## V2N [P-31m], dissolved Al, rich limits set by the pure elements or spontaneous vacancies, ignoring other compounds
RPBE on r²SCAN geometries results
remark: the same calculation in r2SCAN missed its lab check
equilibrium E_a for V-vacancy-assisted diffusion from the ground-state site, V-rich: 4.86 eV
equilibrium activation energy for diffusion by the V vacancy mechanism, relative to its most stable site (N-rich limit): 3.59 eV

## vanadium(III) nitride [P6̄m2], Ru dissolved, rich limits set by the pure elements or spontaneous vacancies, ignoring other compounds
r2SCAN results
remark: this method missed its lab check
equilibrium E_a for V-vacancy-assisted diffusion from the ground-state site, V-rich: 6.96 eV
equilibrium activation energy for diffusion by the V vacancy mechanism, relative to its most stable site (N-rich limit): 4.25 eV